Relaxed structures from a DFT study of an O vacancy near the interface of Al2O3 on Ga-terminated GaAs(001)

They can include metastable forms and reference structures, such as a clean host or a free molecule. Learned potentials proposed many of the starting structures, and made any amorphous part.

A periodic cell (Al56As48Ga56H2O94), relaxed in HSE06:
256
Lattice="11.3358 0 0 0 11.3358 0 -0.0466 0.1965 31.2178" pbc="T T T"
Ga 5.765 5.735 0.024
O 1.723 4.059 0.246
Ga 8.686 8.694 0.187
Ga 2.585 8.808 0.246
Ga 8.17 2.692 0.272
Ga 0.185 11.274 0.33
Ga 5.268 0.47 0.494
Ga 2.929 2.956 0.994
As 9.812 4.285 1.381
As 1.269 7.142 1.482
As 7.068 7.302 1.504
As 4.111 10.054 1.717
As 9.931 10.078 1.737
As 4.465 4.555 1.837
As 1.389 1.368 1.919
As 6.968 1.439 1.897
Ga 8.454 5.755 2.901
Ga 11.242 2.982 2.985
Ga 2.75 5.823 3.011
Ga 5.643 8.63 3.024
Ga 11.311 8.539 3.056
Ga 8.472 0.039 3.21
Ga 2.803 0.024 3.309
Ga 5.697 3.03 3.268
As 1.353 4.365 4.442
As 9.858 7.129 4.442
As 9.867 1.575 4.504
As 4.179 7.237 4.46
As 4.229 1.545 4.591
As 7.143 4.446 4.559
As 1.337 9.93 4.588
As 7.018 9.976 4.559
Ga 11.273 0.108 5.913
Ga 2.751 2.956 5.929
Ga 5.603 5.814 5.89
Ga 11.289 5.764 5.896
Ga 8.46 8.536 5.918
Ga 5.641 0.113 5.981
Ga 8.486 2.966 5.965
Ga 2.803 8.583 5.979
As 4.202 4.375 7.322
As 9.865 10.005 7.322
As 1.354 1.51 7.353
As 7.058 1.544 7.372
As 9.898 4.364 7.373
As 1.363 7.167 7.36
As 7.019 7.175 7.367
As 4.206 10.025 7.377
Ga 2.776 0.094 8.783
Ga 8.471 0.091 8.752
Ga 11.277 2.92 8.78
Ga 5.603 2.953 8.763
Ga 2.796 5.771 8.764
Ga 8.441 5.75 8.777
Ga 5.62 8.608 8.788
Ga 11.288 8.611 8.767
As 4.202 1.515 10.183
As 9.865 1.49 10.207
As 1.376 4.343 10.153
As 7.022 4.342 10.217
As 4.186 7.202 10.206
As 9.849 7.194 10.175
As 1.367 10.012 10.226
As 7.055 10.03 10.175
Ga 11.3 5.774 11.542
Ga 5.641 0.095 11.589
Ga 11.293 0.101 11.65
Ga 2.756 2.921 11.572
Ga 8.409 2.869 11.625
Ga 5.614 5.798 11.616
Ga 8.441 8.609 11.608
Ga 2.778 8.596 11.676
As 9.897 4.321 12.921
As 4.151 4.354 12.956
As 6.989 7.26 13.049
As 4.258 10.041 13.041
As 1.381 1.539 13.056
As 6.994 1.464 13.104
As 1.329 7.131 13.051
As 9.88 9.981 13.051
Ga 8.488 5.762 14.245
Ga 2.884 0.162 14.435
Ga 5.487 2.95 14.404
Ga 11.274 2.989 14.437
Ga 2.774 5.705 14.448
Ga 11.305 8.589 14.497
Ga 8.433 11.318 14.491
Ga 5.546 8.615 14.593
As 6.991 4.443 15.587
As 9.867 1.494 15.801
As 9.832 7.048 15.83
As 1.579 9.965 15.781
As 4.003 7.195 15.901
As 4.118 1.644 15.993
As 1.355 4.316 15.959
As 7.086 9.958 16.085
Ga 8.213 2.886 16.903
Ga 0.217 0.191 16.973
Ga 5.622 5.825 17.054
Ga 5.811 0.394 17.231
Ga 0.154 5.975 17.328
Ga 8.2 8.029 17.346
Ga 2.378 2.715 17.595
Ga 2.644 8.572 17.678
O 6.985 1.776 17.904
O 0.898 7.677 17.91
O 6.664 7.165 17.967
H 5.031 4.76 18.064
O 1.288 1.23 18.183
O 11.164 10.409 18.434
O 8.693 3.684 18.473
O 4.308 8.38 18.662
O 4.796 11.211 18.7
Al 11.101 8.702 18.811
O 11.24 5.077 18.931
O 9.419 8.018 18.866
O 2.821 3.874 18.996
O 2.315 9.974 19.212
Al 7.538 2.437 19.51
Al 1.118 11.283 19.542
Al 5.814 7.612 19.553
Al 10.017 3.869 19.69
Al 4.009 9.741 19.791
Al 5.209 0.773 20.114
O 6.377 3.775 20.101
Al 4.377 4.033 20.072
Al 1.371 4.742 20.119
O 4.924 6.059 20.246
O 6.917 0.743 20.336
O 9.123 2.298 20.322
O 0.33 3.162 20.349
O 1.872 6.587 20.288
O 7.343 6.9 20.416
O 6.066 9.293 20.469
Al 8.876 7.692 20.582
O -0.027 8.588 20.59
O 4.346 2.216 20.687
Al 7.22 5.192 20.834
O 10.889 11.275 20.787
O 9.032 4.895 20.883
O 1.85 0.869 20.991
Al 3.458 6.694 21.036
O 8.732 9.368 21.124
O 3.816 8.443 21.172
Al 7.325 10.496 21.223
O 4.275 11.006 21.188
O 3.071 4.642 21.257
Al 9.723 1.113 21.361
Al 0.563 7.062 21.41
Al 10.404 9.789 21.592
Al 0.883 2.184 21.654
O 0.3 5.283 21.657
Al 3.377 1.175 21.816
O 9.885 7.131 22.05
Al 5.016 9.269 22.242
O 8.556 0.242 22.251
Al 9.985 5.259 22.397
O 10.756 1.842 22.621
O 6.756 5.204 22.56
O 2.16 2.709 22.799
O 3.537 6.547 22.908
O 6.464 10.32 22.861
Al 2.961 4.451 22.998
O 1.044 7.675 23.016
O 6.027 7.869 23.049
O 6.664 2.116 23.297
Al 5.373 6.191 23.321
O 10.742 9.67 23.328
O 9.01 3.854 23.351
O 3.975 0.836 23.457
Al 7.224 3.797 23.554
O 4.612 4.364 23.585
O 3.716 9.395 23.602
Al 7.653 0.337 23.778
Al 10.645 7.617 23.826
Al 2.641 7.915 23.778
Al 9.825 2.439 24.003
O 10.623 5.821 24.029
Al 7.126 8.855 24.1
O 1.478 0.664 24.266
Al 5.323 1.591 24.282
O 2.003 4.416 24.51
Al 0.372 10.643 24.476
Al 3.071 10.879 24.451
Al 1.518 2.542 24.594
O 8.232 10.179 24.59
O 8.765 7.801 24.691
O 8.742 1.394 24.86
O 11.145 3.065 24.956
O 1.759 9.678 25.022
O 5.262 6.269 25.086
O 6.408 0.482 25.224
O 6.779 4.207 25.211
Al 4.969 4.43 25.341
Al 10.824 4.779 25.389
O 4.645 2.633 25.504
O 2.316 7.175 25.46
Al 9.473 9.368 25.513
O 11.017 8.164 25.57
O 6.099 8.929 25.637
O 10.6 10.762 25.823
Al 2.185 5.45 25.935
O 3.98 11.372 25.932
Al 1.327 8.454 26.235
O 9.367 5.114 26.332
Al 7.771 1.142 26.436
O 2.009 2.283 26.357
Al 5.845 7.308 26.352
Al 5.641 10.502 26.379
Al 8.954 7.087 26.507
Al 3.679 1.698 26.593
O 3.693 4.83 26.574
O 0.606 5.215 26.703
Al 7.59 4.574 26.775
O 7.329 6.487 26.821
O 7.849 2.772 27.083
O 8.871 8.89 27.104
Al 10.529 11.073 27.551
O 6.669 11.466 27.62
O 4.64 7.176 27.657
O 9.068 0.68 27.77
Al 0.847 2.284 27.765
O 2.091 8.981 27.764
O 4.823 9.809 27.852
O 0.691 0.541 28.01
O 10.656 3.149 27.982
O 5.996 4.632 27.957
O 9.941 6.899 27.992
Al 10.398 5.159 28.095
Al 4.389 5.444 28.106
O 4.341 1.665 28.201
Al 8.999 2.625 28.431
Al 3.744 8.517 28.415
O 11.011 9.683 28.497
O 8.608 4.509 28.714
Al 9.657 8.534 28.778
Al 4.836 11.303 28.765
Al 1.417 10.342 28.918
O 1.866 2.828 29.092
O 3.097 5.324 29.176
Al 7.691 11.431 29.234
O 3.023 11.276 29.266
Al 6.988 4.876 29.394
Al 3.134 1.702 29.531
O 0.12 5.338 29.56
O 8.434 9.827 29.714
Al 1.716 4.547 29.8
O 8.324 1.79 29.878
O 3.54 8.428 30.091
O 6.006 11.435 30.082
H 10.841 0.97 30.391
O 9.793 7.714 30.469
O 1.197 10.133 30.698
O 6.888 4.104 30.913
O 3.937 1.953 31.046
Ga 10.872 6.247 31.143

A periodic cell (Al112As96Ga112H4O189, charge +2), relaxed in HSE06:
513
Lattice="11.3358 11.3358 0 -11.3358 11.3358 0 -0.0466 0.1965 31.2178" pbc="T T T"
Ga 8.755 8.76 0.109
Ga -2.629 8.514 0.189
Ga 2.623 8.796 0.244
O 1.832 15.478 0.169
O 1.783 4.058 0.253
Ga -8.702 8.904 0.254
Ga 0.156 11.223 0.326
Ga -11.145 11.261 0.306
Ga 8.211 14.056 0.251
Ga 5.824 16.754 0.348
Ga -5.914 11.896 0.409
Ga 5.288 11.807 0.47
Ga -3.132 14.451 0.509
Ga -5.442 16.927 0.818
Ga -8.4 14.186 0.899
Ga 2.875 14.245 0.939
As -1.469 4.252 1.381
As 1.354 18.494 1.408
As 1.3 7.135 1.486
As -4.246 7.18 1.51
As -1.406 15.82 1.494
As 7.136 7.457 1.579
As -1.434 9.999 1.702
As -7.115 10.128 1.667
As 4.106 10.086 1.71
As 9.949 10.071 1.737
As -9.922 12.657 1.896
As 1.344 12.692 1.899
As 6.991 12.786 1.863
As -4.298 12.883 1.869
As 4.391 15.729 1.98
As 4.317 4.383 2.083
Ga -2.823 5.687 2.94
Ga -0.063 2.948 2.986
Ga -5.665 8.597 2.993
Ga -0.065 14.31 3.045
Ga -2.818 17.182 3.022
Ga 2.754 17.182 3.036
Ga 0.041 19.884 3.026
Ga 2.673 5.868 3.107
Ga -0.017 8.517 3.057
Ga 5.59 8.707 3.086
Ga -2.823 11.375 3.167
Ga 8.476 11.388 3.2
Ga -8.484 11.359 3.297
Ga 2.79 11.379 3.303
Ga -5.609 14.273 3.419
Ga 5.736 14.267 3.352
As -1.459 7.109 4.448
As -1.447 1.556 4.502
As 1.333 4.34 4.479
As -7.131 7.242 4.451
As 4.184 7.243 4.486
As -4.297 9.977 4.509
As -1.468 12.903 4.508
As 1.37 15.717 4.463
As -1.411 18.535 4.489
As -4.168 4.408 4.577
As 1.339 9.929 4.574
As 7.034 10.002 4.576
As 4.222 12.844 4.632
As -4.165 15.792 4.587
As 1.387 21.262 4.571
As -7.107 12.829 4.667
Ga -0.036 0.099 5.911
Ga -0.058 5.745 5.937
Ga -5.707 5.802 5.895
Ga 5.614 5.821 5.922
Ga -2.862 8.537 5.905
Ga -0.05 11.435 5.922
Ga -0.029 17.097 5.938
Ga -2.825 2.938 5.99
Ga 2.752 2.957 5.971
Ga -8.51 8.574 5.989
Ga 2.794 8.592 5.997
Ga 8.477 8.576 5.954
Ga -5.668 11.394 6.013
Ga 5.642 11.434 6.027
Ga -2.831 14.292 5.996
Ga 2.769 14.297 5.956
As 4.214 4.376 7.334
As -1.466 10.001 7.316
As 9.892 10.02 7.339
As 4.22 15.716 7.328
As 1.361 1.498 7.366
As -1.438 4.346 7.398
As -4.303 7.179 7.355
As 1.365 7.16 7.363
As 7.038 7.185 7.372
As -7.116 10 7.398
As 4.206 10.011 7.398
As 1.36 12.845 7.353
As -4.268 12.865 7.375
As 7.068 12.872 7.388
As -1.425 15.695 7.389
As 1.384 18.504 7.371
Ga -0.051 2.909 8.804
Ga -2.894 5.75 8.788
Ga 2.801 5.772 8.779
Ga -5.7 8.589 8.81
Ga -0.046 8.607 8.776
Ga 5.627 8.602 8.809
Ga -8.547 11.423 8.8
Ga -2.851 11.418 8.765
Ga 2.78 11.431 8.798
Ga 8.484 11.429 8.777
Ga -0.046 14.248 8.798
Ga -5.723 14.279 8.776
Ga 5.615 14.288 8.78
Ga -2.887 17.086 8.793
Ga 2.812 17.102 8.783
Ga -0.034 19.945 8.787
As 1.384 4.34 10.157
As -7.139 7.195 10.217
As -1.484 7.194 10.177
As 4.192 7.198 10.211
As -9.958 10.009 10.234
As -4.27 10.026 10.178
As 1.369 10.01 10.225
As 7.063 10.028 10.18
As -7.125 12.848 10.188
As -1.462 12.82 10.211
As 9.872 12.824 10.223
As 4.208 12.851 10.186
As -4.306 15.675 10.217
As 1.386 15.674 10.158
As 7.027 15.681 10.223
As -1.478 18.528 10.18
Ga -0.032 5.772 11.548
Ga 2.76 2.918 11.581
Ga -5.716 5.793 11.634
Ga 5.617 5.793 11.623
Ga -2.888 8.608 11.619
Ga 8.445 8.606 11.618
Ga -5.684 11.429 11.597
Ga 5.646 11.431 11.598
Ga -2.92 14.202 11.632
Ga 8.413 14.209 11.638
Ga 2.761 14.251 11.585
Ga -0.03 17.102 11.55
Ga -0.037 0.097 11.664
Ga 2.781 8.596 11.683
Ga -0.037 11.432 11.66
Ga 2.788 19.927 11.687
As -1.434 4.324 12.922
As -1.434 15.652 12.923
As 4.151 4.356 12.955
As 1.333 7.132 13.049
As 6.989 7.258 13.047
As -7.07 10.04 13.037
As 4.259 10.041 13.039
As 4.153 15.686 12.959
As 1.335 18.462 13.047
As 1.383 1.538 13.058
As -4.342 7.26 13.051
As -1.45 9.981 13.054
As -4.335 12.803 13.105
As 6.996 12.803 13.104
As 1.382 12.87 13.06
As -1.453 21.314 13.053
Ga -2.85 17.093 14.245
Ga -2.843 5.764 14.253
Ga -0.061 2.992 14.439
Ga -8.449 11.492 14.436
Ga 2.885 11.492 14.447
Ga -5.852 14.288 14.403
Ga -0.061 14.319 14.445
Ga 5.486 14.285 14.412
Ga 2.778 5.708 14.454
Ga -0.027 8.588 14.501
Ga -2.894 11.32 14.497
Ga 8.434 11.319 14.493
Ga 2.78 17.04 14.452
Ga -0.029 19.916 14.493
Ga -5.781 8.621 14.593
Ga 5.546 8.617 14.594
As -4.349 4.448 15.582
As -4.357 15.785 15.582
As -1.499 7.055 15.834
As -9.754 9.951 15.771
As 1.576 9.959 15.789
As -1.471 12.834 15.809
As 9.865 12.834 15.793
As -1.501 18.38 15.823
As 3.996 7.213 15.897
As 4.006 18.546 15.885
As 1.35 4.323 15.957
As -7.229 12.986 15.983
As 4.111 12.983 15.997
As 1.361 15.647 15.957
As -4.242 9.956 16.08
As 7.083 9.958 16.081
Ga -3.135 14.229 16.899
Ga 8.21 14.226 16.896
Ga -5.721 5.83 17.043
Ga 5.609 5.834 17.047
Ga -11.12 11.521 16.95
Ga 0.215 11.527 16.983
Ga -5.529 11.732 17.207
Ga 5.805 11.73 17.233
Ga 0.153 5.988 17.336
Ga 0.151 17.303 17.321
Ga -3.142 19.361 17.335
Ga -3.134 8.028 17.355
Ga 2.364 2.716 17.591
Ga 2.373 14.05 17.607
Ga 2.624 8.588 17.7
Ga 2.632 19.902 17.674
O 0.886 7.691 17.927
O -4.368 13.12 17.896
O 6.986 13.109 17.893
O 0.892 19.006 17.898
O -4.675 7.164 17.959
O 6.652 7.174 17.957
H 5.011 16.105 18.042
H -6.317 16.111 18.066
O -10.058 12.562 18.167
O 1.284 12.569 18.192
O -0.18 10.418 18.448
O -0.182 21.737 18.408
O -2.647 3.687 18.466
O -2.661 15.03 18.468
O -7.037 8.366 18.645
O 4.285 8.373 18.668
O -6.546 11.196 18.665
O 4.784 11.218 18.703
Al -0.245 8.714 18.839
O -1.922 19.344 18.85
Al -0.244 20.033 18.794
O -0.103 5.091 18.933
O -1.923 8.025 18.878
O -0.1 16.401 18.918
O 2.81 3.879 18.981
O 2.815 15.207 19.008
O -9.033 9.967 19.195
O 2.309 9.985 19.217
Al -5.531 7.607 19.543
Al 5.808 7.613 19.546
Al -10.239 11.275 19.521
Al -3.814 13.78 19.503
Al 7.531 13.772 19.499
Al 1.107 11.29 19.559
Al -1.33 3.882 19.689
Al -1.329 15.203 19.681
Al -7.336 9.728 19.768
Al 4.007 9.745 19.792
Al 1.357 4.757 20.124
Al -6.135 12.099 20.074
Al 5.2 12.115 20.118
O -4.977 15.118 20.103
O 6.367 15.106 20.083
Al -6.975 15.365 20.058
Al 4.369 15.366 20.087
Al 1.364 16.073 20.115
O 4.922 17.377 20.237
O 0.316 3.178 20.347
O 4.913 6.077 20.255
O 1.849 6.603 20.298
O -4.431 12.075 20.317
O 6.909 12.078 20.323
O -2.226 13.634 20.307
O 9.107 13.649 20.328
O 1.877 17.917 20.268
O -4.005 6.909 20.408
O -5.275 9.29 20.449
O 0.318 14.496 20.352
O -4.002 18.235 20.403
O 6.039 9.295 20.451
Al -2.47 7.696 20.593
O -0.037 8.608 20.619
Al -2.467 19.02 20.562
O -0.033 19.926 20.572
O -7.007 13.538 20.653
O 4.337 13.553 20.704
Al -4.128 5.198 20.803
O -0.452 11.277 20.806
O 10.867 11.268 20.757
Al -4.122 16.531 20.833
O -2.311 4.922 20.87
O -2.311 16.232 20.873
Al 3.442 6.716 21.023
O -9.519 12.207 20.967
O 1.839 12.215 21.007
Al 3.456 18.009 21.032
O -2.61 9.369 21.142
O 8.711 9.358 21.101
O -7.077 10.992 21.145
O 3.053 4.643 21.236
O -7.519 8.424 21.153
O 3.779 8.465 21.184
Al -4.022 10.49 21.193
Al 7.307 10.489 21.202
O 4.27 11.009 21.2
Al 9.71 12.445 21.342
O 3.068 15.978 21.276
Al 0.546 7.077 21.432
Al -1.624 12.456 21.351
Al 0.573 18.405 21.386
Al 0.868 2.194 21.647
Al -0.945 9.805 21.638
O 0.296 16.63 21.633
Al -0.956 21.123 21.569
O 0.291 5.297 21.673
Al 0.869 13.531 21.669
Al -7.981 12.479 21.755
Al 3.367 12.508 21.824
O -1.457 18.474 22.029
O -1.466 7.147 22.066
Al -6.332 9.254 22.224
Al 4.974 9.297 22.248
O -2.796 11.58 22.231
O 8.548 11.559 22.226
Al -1.364 5.276 22.399
Al -1.351 16.607 22.377
O -4.599 5.192 22.524
O -0.59 1.824 22.607
O -0.607 13.191 22.618
O -4.561 16.575 22.57
O 2.135 2.727 22.792
O -4.89 10.327 22.835
O 6.442 10.327 22.845
O 2.132 14.068 22.824
O 3.512 6.549 22.897
O 3.534 17.872 22.912
Al 2.949 4.458 22.976
O 1.017 7.706 23.041
O -5.315 7.869 23.039
O 5.986 7.888 23.035
Al 2.955 15.8 23.028
O 1.049 19.021 22.996
O -4.688 13.506 23.217
O -2.327 3.855 23.317
Al -5.961 6.174 23.309
Al 5.36 6.205 23.291
O 6.655 13.428 23.258
O -0.614 20.998 23.31
O -0.629 9.713 23.398
O -7.4 12.149 23.391
O -2.327 15.22 23.352
O 3.938 12.179 23.476
Al 7.218 15.115 23.495
O -6.715 15.723 23.529
O -7.638 9.385 23.585
O 3.66 9.409 23.624
Al -4.107 15.165 23.56
O 4.604 15.686 23.611
Al -3.736 11.676 23.722
Al 7.637 11.682 23.745
Al 2.63 7.905 23.765
Al -0.697 18.965 23.78
Al 2.639 19.236 23.776
Al -0.718 7.65 23.857
Al -1.512 2.446 23.981
O -0.73 5.847 24.043
Al -1.523 13.801 23.995
O -0.679 17.174 23.99
Al -4.242 8.885 24.089
Al 7.107 8.862 24.07
Al -6.076 12.994 24.135
O -9.867 11.992 24.242
O 1.43 12.018 24.295
Al 5.314 12.933 24.261
Al -8.283 10.872 24.427
Al 0.361 21.98 24.446
O 2.02 4.432 24.505
Al 3.023 10.893 24.482
Al 1.521 2.54 24.58
O -3.154 10.219 24.605
O 8.206 10.189 24.567
Al 0.311 10.684 24.587
Al 1.515 13.881 24.606
O 1.999 15.767 24.562
O -2.586 19.149 24.642
O -2.574 7.841 24.707
O 8.738 12.73 24.83
O -2.656 12.767 24.825
O -0.188 3.077 24.925
O -0.194 14.4 24.951
O 1.734 21.003 25.016
O -6.039 6.252 25.065
O 5.265 6.254 25.065
O 1.713 9.743 25.126
O -5.046 11.893 25.12
O 6.808 15.521 25.148
O 6.4 11.821 25.208
O -4.559 15.485 25.263
Al -6.378 15.757 25.292
Al -0.43 16.135 25.339
Al -0.485 4.783 25.377
O -6.793 13.985 25.363
Al 5.001 15.762 25.381
O 2.32 7.19 25.463
O 4.678 13.961 25.51
O 2.315 18.5 25.477
O -0.352 19.487 25.543
Al -1.881 20.713 25.464
O -0.336 8.192 25.611
O -5.275 8.949 25.613
O 6.089 8.92 25.619
Al -1.92 9.414 25.556
O -0.752 22.102 25.791
Al 2.211 5.457 25.925
O -7.406 11.347 25.922
O 3.978 11.368 25.947
O -0.831 10.836 25.952
Al 2.248 16.772 26.021
O -1.917 16.473 26.24
Al 1.287 19.767 26.203
O 1.994 2.277 26.334
O -1.941 5.095 26.332
Al -5.448 7.308 26.297
Al 5.86 7.294 26.33
Al 1.324 8.452 26.261
Al -3.762 12.567 26.251
Al -5.774 10.526 26.383
Al 5.633 10.495 26.351
Al 7.766 12.485 26.4
O 2.028 13.6 26.365
Al -2.354 18.421 26.433
Al -2.345 7.078 26.497
Al -7.647 13.037 26.546
O 3.725 4.833 26.578
Al 3.708 13.043 26.593
O 3.756 16.151 26.64
Al -3.728 4.554 26.691
O 0.636 5.208 26.702
O 0.622 16.536 26.728
O -3.975 6.482 26.799
Al -3.657 15.95 26.793
O -3.984 17.811 26.759
O 7.919 14.107 27.042
O -2.454 8.871 27.149
O -3.444 14.038 27.128
O -2.478 20.234 27.061
O -4.4 11.267 27.345
Al 10.515 11.09 27.509
O -6.677 7.162 27.551
O 6.652 11.478 27.606
O 4.701 7.129 27.689
Al -0.834 11.074 27.723
Al 0.895 2.288 27.772
O 2.111 8.935 27.803
O -6.524 9.76 27.839
O 4.843 9.783 27.844
O 9.05 12.006 27.777
Al 0.892 13.586 27.773
O 6.062 15.845 27.793
O 2.047 20.275 27.767
O -1.342 18.266 27.92
O -0.641 3.143 27.994
O -1.353 6.854 27.984
O -10.659 11.882 27.991
O -0.644 14.402 27.978
Al -0.916 16.518 28.019
Al -0.89 5.121 28.09
Al 4.452 5.375 28.103
O 0.718 11.847 28.076
O -6.925 13.252 28.059
O -5.272 15.946 28.14
Al -7.644 8.403 28.244
O 4.364 12.994 28.203
Al 4.512 16.823 28.233
Al -2.312 2.647 28.416
Al 3.784 8.482 28.42
O -2.219 11.974 28.404
Al -2.265 13.867 28.462
O -2.652 15.93 28.525
O -0.338 21.042 28.471
O -0.311 9.639 28.573
Al 4.87 11.291 28.736
Al -1.677 19.871 28.694
O -2.688 4.491 28.759
Al -1.631 8.434 28.791
Al 1.459 10.309 28.932
Al -9.961 10.383 28.879
Al -3.731 10.959 28.96
O 2.958 16.909 29.007
O 1.924 2.82 29.099
O 1.926 14.194 29.074
Al 7.701 11.458 29.191
Al -4.374 4.831 29.281
O 3.277 5.258 29.301
O 3.061 11.257 29.277
O -8.354 11.364 29.264
Al -6.822 10.478 29.392
Al -7.989 13.115 29.372
Al -4.135 15.524 29.379
O 0.217 5.319 29.542
Al 3.158 13.021 29.515
O 0.089 16.659 29.541
O -2.985 9.513 29.683
O 8.436 9.847 29.677
Al 1.737 15.947 29.714
Al 1.812 4.522 29.795
O -5.7 5.949 29.751
O 8.321 13.164 29.869
O -3.309 13.982 29.943
O -7.578 8.911 29.959
O -5.307 11.21 29.997
O 3.587 8.406 30.105
O 6.027 11.441 30.07
H -0.497 0.948 30.374
H -0.56 12.308 30.448
O -1.526 19.078 30.413
O -1.457 7.611 30.497
O 1.231 10.131 30.719
O 1.211 21.446 30.665
O 6.947 15.536 30.918
O -7.254 13.338 30.96
O 3.95 13.298 31.037
O -4.453 16.009 31.016
Ga -0.37 6.167 31.142
Ga -0.426 17.649 31.061
